Calculated properties

[r²SCAN molecular dynamics] amorphous HfO2 with 6.7 OH per nm², then modified (added HCl: 5.0 per nm²), recoil ejection of HfCl3 from the surface, kick along the outward normal to the group HfCl3 as a whole with ligands that it shared with its neighbours, which has 4 Hf-O and 1 Cl-Hf bonds to the surface and whose Hf lies 1.85 Å below the highest atom, 1.19 nm² cell at 0 K, one trajectory after a recoil of 8.154 eV, the departing fragment being the kicked atoms with any ligands that hung on them, less any that have broken away (remark: may be off, as the trajectory didn't conserve energy well; a learned potential made the glass): magnetization inside the outgoing fragment's atomic spheres at 360.56 fs = 0.00 μ_B, magnetization inside the outgoing fragment's atomic spheres at 455.29 fs = 0.00 μ_B
[r²SCAN+rVV10] α-quartz SiO2(10-10) with 7.6 vicinal silanols per nm², F atom (in F5W; bonded to W; accepting an H bond from O; one of 5 alike) of the adsorbed product of the step O-H* + WF6 → O-WF5* + HF, coverage 0.76 per nm² (remark: the product may have lower forms): F–W bond length = 1.88 Å, H···acceptor distance of the hydrogen bond accepted from O = 1.92 Å, height above the topmost non-hydrogen atom of the adsorbate-free surface = 1.5 Å
[rev-vdW-DF2] NiCl2* on Ni/Si-terminated NiSi(111) with Si* preadsorbed at 2.6 nm⁻², periodic surface cell of 1.16 square nanometres (remark: it may split as it lands): minimum adsorbate–surface Ni–Si distance = 2.24 Å, minimum adsorbate–surface Cl–Si distance = 2.19 Å, largest Ni-Cl bond length inside the adsorbate = 2.47 Å
[HSE06] fluorine substituting for oxygen in amorphous indium gallium zinc oxide (In:Ga:Zn = 1:4:1), at an O site with original bond lengths of 1.81 and 1.91 Å (Ga–O) and 2.12 Å (In–O) (remark: a learned potential made the glass; not checked against measurements; one site in one model): Fermi level, counted upwards from the conduction band minimum, at which the ion takes two electrons and parts into a neutral O vacancy and a distant ion (charge +1) = 0.61 eV
[PBEsol ΔSCF on r²SCAN geometries] cubic diamond (C), substitutional Mo (Mo_C), charge +2, atom: C with 4 C at 1.53 to 1.62 Å and 1 Mo at 2.17 Å, 2.2 Å from the defect (remark: such values missed their lab check; one k-point can split like atoms by about 0.3 eV): C 1s core-level shift (CLS) referenced to the ideal bulk crystal = 2.41 eV
[r²SCAN+rVV10] β-PbF2 (111) facet, ligand transfer F* + SiHCl(CH3)2 → Cl* + SiHF(CH3)2, which hands Cl to a top Pb atom (originally bonded to 7 F), in-plane supercell area: 1.35 nm2: TS Bader partial charge on the reacting Pb atom = 1.58 e, TS Bader partial charge on the reacting F atom = -0.89 e, TS Bader partial charge on the reacting Si atom = 2.96 e, TS Bader partial charge on the reacting Cl atom = -0.75 e
[HISS] HfO4Zr (Pc), substitutional F on the O site (F_O), O site, 1 Hf + 2 Zr neighbours at a mean 2.11 Å, net moment 1 μB at charge 0 and 0 μB at charge -1: configuration coordinate displacement ΔQ for the 0/-1 transition = 4.71 amu^½ Å, peak atomic displacement for the 0/-1 charge-state pair = 0.48 Å
[rev-vdW-DF2//r²SCAN+rVV10] GaN(0001), with OH on three in four of the top Ga atoms and H2O on the rest, reaction O-H* + ZnEt2 → O-ZnEt* + C2H6 (first ligand exchange), 1.05 nm² cell (remark: r2SCAN+rVV10 missed its lab check on barriers; a higher saddle may lie on the way; other bonds change too; the polar slab has an unscreened field; the saddle covers only a later part of the step; the saddle covers only part of the step): reverse reaction barrier relative to the adsorbed product state = 0.19 eV
[binary-encounter-Bethe (BEB) theory on G0W0 levels//ωB97X-D3(BJ)] gaseous MgCpBr, name: bromo(cyclopentadienyl)magnesium (remark: this method missed its lab check): σ_max (total electron-impact ionization) = 18.6 Å²
[HISS] alpha-Al2O3, complex of substitutional C on the Al site and an O monovacancy (C_Al–V_O), total spin moment of 0 μB in the +1 charge state and 1 μB in the 0 charge state, with a metastable structure in the 0 charge state (remark: one charge is never the lowest (negative U); this method missed its lab check): (+/0) donor level above the valence band = 5.42 eV, (+/0) donor level below the conduction band = 4.02 eV
[r²SCAN+rVV10] 2×1-reconstructed Si0.5Ge0.5(100) surface, one Cl per dimer atom, etch step (*Ge)SiCl3 + Cl(g) → *Ge• + SiCl4(g) (Cl• breaking the last Si-Ge back bond, from the Si side; once the site has reacted with 2 Cl2), at a site where one Si atom starts bonded to Cl at 2.07, Cl at 2.07, Cl at 2.09, Cl at 2.68, Ge at 2.55 Å, 1.22 nm² cell (remark: this method missed its lab check on barriers; includes the strain of a crowded layer; one random arrangement of the alloy; semilocal DFT tends to lower or remove radicals' barriers; without the halogen atom's spin-orbit coupling): saddle-point energy relative to the separated reactants = -0.01 eV
[ωB97X-D3(BJ)] reactant complex of the gas-phase oxidative addition Ru(Me-amd)2(CO) + HI → RuH(Me-amd)2I(CO), singlet; Me-amd: N,N'-dimethylacetamidinate: r(I–H) of the scissile bond = 1.62 Å, Mayer bond order (MBO) of the I–H bond cleaved during the reaction = 0.94, separation of the ruthenium and iodine atoms between which the reaction forms a bond = 2.63 Å, Ru-I Mayer bond order (bond formed by the reaction) = 0.61, separation of the ruthenium and hydrogen atoms between which the reaction forms a bond = 3.26 Å, Ru-H Mayer bond order (bond formed by the reaction) = 0.03
[RPBE on rescaled r²SCAN geometries] AlSc (Pm-3m), suspended (110)-oriented film, 1.91 nm in thickness,, thickness of 8 atomic planes (remark: not checked against measurements): excess energy with respect to bulk at 0 K = 0.148 eV atom⁻¹, (E − E_bulk)/A at 0 K (A the nominal surface area) = 1.15 J m-2
[r²SCAN-D4/SMD//B3LYP-D4] H3O⁺-mediated Si–O bond hydrolysis in SiF3–OSi(OH)3 (SiO2 cluster model) in aqueous solution, 6 extra explicit H2O, [etchant] = 1 M, associative pathway (remark: this method missed its lab check; no saddle was found, so a constrained structure stands in for it; probably too high, as the hydronium must stay beside the bond): first transition-state free energy with respect to infinitely separated reactants (silicon–oxygen bond formation and hydrogen transfer, 25 °C) = 31.0 kJ/mol
[r²SCAN+rVV10] rutile-type TiO2 with 1 W on the Ti sublattice and 2 N on the O sublattice per 16-formula-unit cell, lowest-total-energy arrangement found, relaxed lattice and positions, Fmm2 (remark: not checked against measurements): average Ti bond length = 1.957 Å, shortest nearest-neighbour bond length at Ti sites = 1.883 Å, ECN of Ti = 5.9, maximum deviation of titanium from its ideal crystallographic position = 0.09 Å, average W bond length = 1.912 Å, shortest nearest-neighbour bond length at W sites = 1.804 Å
[r²SCAN ΔSCF] amorphous In-Ga oxide (In:Ga = 1:1), In atom (neighbours O at 2.11, 2.13, 2.13, 2.18, 2.31 and 2.35 Å; nearest metal Ga at 3.09 Å), defect-free, quenched sample 6 (remark: not checked against measurements; a learned potential made the glass): EB(In 3d) − ⟨EB(In 3d, defect-free film)⟩ = -0.32 eV
[harmonic transition-state theory on rev-vdW-DF2] reaction Sc(MeCp)3* → Sc(MeCp)2* + (MeCp)* on Al/Sc-terminated Al3Sc(111) precovered with 15.3 Al per nm², periodic surface cell of 2.03 square nanometres (remark: this method missed its lab check on clean surfaces' barriers; the barrier may be too high, as the path starts above the reactants' lowest state; only an estimate, as no saddle converged; may be too fast, as any rise to the separated fragments isn't counted): log10 of the reaction probability per gas-surface collision at 300 °C = -3.4
[ωB97X-D3(BJ)] reactant complex of the gas-phase ligand exchange IrF6 + Al(N(CH3)2)3 → Ir(N(CH3)2)F5 + Al(N(CH3)2)2F, multiplicity = 4 (remark: spin-contaminated): separation of the aluminum and fluorine atoms between which the reaction forms a bond = 1.85 Å, Al-F Mayer bond order (bond formed by the reaction) = 0.62
[PBE0-D3(BJ)//ωB97X-D3(BJ)] gas-phase ion-pair formation e⁻ + SbH2(OtBu) → SbH2⁻ + OtBu⁺ (rearranged) + e⁻ (remark: not checked against measurements): thermochemical threshold Eth(0 K) = 7.19 eV
[r²SCAN] isolated Co atom dissolved in low-density a-SiO2, net charge -1, mean of per-cell minimum-energy sites (remark: the glass is a bond-switching model): Bader partial charge of cobalt = 0.35 e, net spin magnetization = 2 μ_B
[r²SCAN+rVV10] bare Ru(0001) surface, band of the umbrella of CH3 bonded to three Ru (one mode per cell) at the reacting site after the step NMe2* → NMe* + CH3* (earlier: NMe2 is adsorbed alone), slab model with a cell area of 1.0 nm² (remark: not checked against measurements; the product may have lower forms): out-of-plane IR intensity per cell = 16 km/mol
[r²SCAN+rVV10 on rev-vdW-DF2 geometries] unfunctionalized RuO2(110), ordered monolayer of the phosphonic acid C12H27O3P (R-PO(OH)2 → RPO3H* + H*, R = dodecyl, H* on a surface anion), 3.4 molecules/nm², 2 per cell (remark: not checked against measurements; r2SCAN+rVV10's magnetism here may be an artefact): surface work function prior to functionalisation = 5.61 eV
[harmonic transition-state theory on rev-vdW-DF2] CH3CCH* → CH2CCH* + H*, Al/Cu-terminated η2-CuAl(001), axes b < c < a (remark: this method missed its lab check on barriers; the barrier may be too low, as DFT didn't follow the whole path): log10 of the rate constant of the forward reaction in s⁻¹ at 200 °C = 1.1, log10 of the rate constant of the forward reaction in s⁻¹ at 300 °C = 3.1, log10 of the rate constant of the forward reaction in s⁻¹ at 400 °C = 4.5, base-10 logarithm of the per-site reverse rate constant in s⁻¹ at 300 °C and unit coverages = 5.0, log10 of the reaction probability per gas-surface collision at 300 °C = 0.0
[r²SCAN+rVV10] a rearranged form of bare C54-TiSi2(001), after adsorbing 3.8 F per nm², 1.57 nm² cell (remark: a rebuilt layer, which a real surface needn't reach; from a provisional projection): average F–Ti ICOHP of added F bonded to 1 Ti = -6.00 eV, avg. F-Ti bond order from ICOBI, added F on 1 Ti = 0.84
[PBEsol ΔSCF on r²SCAN+rVV10 geometries] surface-hydroxylated anatase TiO2(001) (4.7 OH_t/nm²), Si atom (bonded to 3 H and N; one of 2 alike) of intact adsorbed trisilylamine, surface coverage 0.78 nm⁻² (remark: not checked against measurements; the real surface's full reconstruction is left out): Si 2p3/2 binding energy shift relative to Si bonded to 3 H and N in gas-phase SiH3(NSi2H6) = -0.76 eV
[HSE06 on r²SCAN geometries] amorphous In-Ga-Zn oxide (In:Ga:Zn = 1:2:1), Ga atom (bonded to 4 O; 3.33 Å from the defect) at an O vacancy (charge +2; the missing O was bonded to 2 In, 1 Ga and 1 Zn; nearest metals Ga at 2.1 Å, In at 2.3 Å, Zn at 2.6 Å, In at 3.1 Å and Zn at 3.3 Å) (remark: such values missed their lab check; a learned potential made the glass): C_Q (e²qQ/h) of ⁷¹Ga = 14.5 MHz
[RPBE on r²SCAN geometries] interstitially incorporated Ga in amorphous NbN, relaxed from the largest voids, site-averaged (remark: not checked against measurements; a learned potential made the glass; an estimate, as the glass settled further at some sites): solution energy with respect to elemental bulk Ga = 1.23 eV
[RPBE + transition-state theory with a kT/h prefactor] SiO2 on Si0.5Ge0.5(001) strained to Si, Si dangling bond (backed by two Si and one Ge, a centre of the Pb family) near the interface, 0.9 Å into the Si0.5Ge0.5 from interface 1, total charge 0, reaction: Si-H → bare Si + H on a nearby anion (remark: one path at one site in one model; the same calculation in HSE06 missed its lab check): log10(k_forward [s⁻¹]), ZPE included, at 125 °C = -9.0, log10(k_forward [s⁻¹]), ZPE included, at 400 °C = 0.2
[HSE06 (relaxed in HSE06)] amorphous indium zinc oxide (In:Zn = 2:1 in atomic ratio) with interstitial hydrogen, 168-atom supercell, sample 6, EF at the CBM, referenced to ½H2 (remark: a learned potential made the glass; the activation energy is too high, to judge by measurements; the highest saddle's energy is only estimated; corrected for the glass's own relaxation): ΔEf(min) + ΔEm(long-range) for charge state +1 = -0.25 eV
[rev-vdW-DF2] reaction Mo(CH2CHCH2)Cp(CO)2* → Mo(CH2CHCH2)(CO)2* + (Cp)* on Mo(111) (remark: this method puts whole depositions too far uphill): energy of reaction with all species adsorbed separately = -0.97 eV
[rev-vdW-DF2] pristine Rh(111), ordered monolayer of the carboxylic acid C13H10O2 (R-COOH → RCOO* + ½ H2, R = biphenyl-4-yl), 4.02 molecules/nm², 2 per cell (remark: not checked against measurements): ΔE_rxn per molecule (vs uncoated surface + gas, negative if favourable) = -1.50 eV, area-normalized reaction energy with respect to the uncoated substrate and the vapor (negative values favorable) = -6.0 eV/nm², surface work function prior to functionalisation = 5.45 eV
[LAK on r²SCAN geometries] amorphous gallium zinc oxide with an atomic Ga:Zn ratio of 5:1, Zn atom (bonded to 4 O; to 5 O without the defect; 2.39 Å from the defect) at an O vacancy with one H 2.2 Å away (charge -1; as H on metal; the missing O was bonded to 2 Ga and 1 Zn; the metals nearest to the vacant site are Ga at 1.4 Å, Ga at 1.6 Å, Zn at 2.4 Å, Ga at 2.7 Å and Zn at 3.1 Å) (remark: such values missed their lab check; a learned potential made the glass; metals trap two of the electrons): ⁶⁷Zn C_Q = 31.3 MHz